perturbation theory (r²SCAN) gives K₃AsSe₃ (#198) an electronic permittivity, as AMSET was given it of 3.9. perturbation theory (r²SCAN) predicts that Ag₂ZnSiTe₄ (#82) has an electronic permittivity, as AMSET was given it of 9.3. perturbation theory (r²SCAN) predicts that AgMg₂InSe₄ (#31) (temperature: 600, bands: hse06, carriers: electrons, doping: 19) has an electronic permittivity, as AMSET was given it of 5.5. perturbation theory (r²SCAN) predicts that InGaSnO5 (P2/m) has an electronic permittivity, as AMSET was given it of 3.8. perturbation theory (r²SCAN) gives La₆MoO₁₂ (#148) an electronic permittivity, as AMSET was given it of 4.6. perturbation theory (r²SCAN) gives Na₃AlP₂ (#72) an electronic permittivity, as AMSET was given it of 5.7. perturbation theory (r²SCAN) gives CdGeO3 (C2/c) an electronic permittivity, as AMSET was given it of 3.7. perturbation theory (r²SCAN) predicts that LiGaTeS (Pna21) (temperature: 600, bands: hse06, carriers: electrons, doping: 19) has an electronic permittivity, as AMSET was given it of 5.9.